crystal	case	functional	remark	result
short-circuited IrO2(101)/AlN(0001)/IrO2(101) capacitor with a wurtzite film and O-terminated electrodes	8 cation planes thick, rutile IrO2 strained to fit the film, single domain, polarized from bottom to top, with one N vacancy in the outermost layer at the bottom interface, one per 50 Å², neutral cell	LDA on r²SCAN+rVV10 geometries	not checked against measurements; an electrode reconstructed	vacancy formation energy (relative to N2 at 0 K, uncorrected) 0.65 eV
(111)-oriented polar orthorhombic ZrO2 (space group Pca2_1) between short-circuited (0001)-oriented ruthenium electrodes	6 cation planes thick, hcp Ru strained to fit the film, abrupt single-domain model, polarization counted from cubic fluorite, polarized from bottom to top, with one O vacancy just under cation plane 6 from the bottom (by its place in the cubic fluorite), on a site that is fourfold in the bulk, one per 46 Å², neutral cell	RPBE on r²SCAN+rVV10 geometries	not checked against measurements; includes a slide or shear of the stack; includes the electrode's rearranging	vacancy formation energy (relative to O2 at 0 K, uncorrected) 4.46 eV
(111)-oriented polar orthorhombic HfO2 (space group Pca2_1) between short-circuited (0001)-oriented ruthenium electrodes	6 cation planes thick, hcp Ru strained to fit the film, abrupt single-domain model, polarization counted from cubic fluorite, polarized from bottom to top, with one O vacancy just above cation plane 4 from the bottom (by its place in the cubic fluorite), on a site that is fourfold in the bulk, one per 45 Å², neutral cell	PBEsol with a finer k-mesh on r²SCAN+rVV10 geometries	not checked against measurements	vacancy formation energy (relative to O2 at 0 K, uncorrected) 6.20 eV
shorted Hf0.5Zr0.5O2-based FeCAP (Pca21 phase, (111) orientation) with Ir(111) electrodes	6 cation planes thick, ordered alloy, fcc Ir strained to fit the film, abrupt single-domain model, polarization counted from cubic fluorite, polarized from bottom to top, with one O vacancy just above cation plane 1 from the bottom (by its place in the cubic fluorite), on a site that is threefold in the bulk, one per 45 Å², neutral cell	PBEsol on r²SCAN+rVV10 geometries	not checked against measurements; includes a local reversal of the film's polarization	vacancy formation energy (relative to O2 at 0 K, uncorrected) 4.11 eV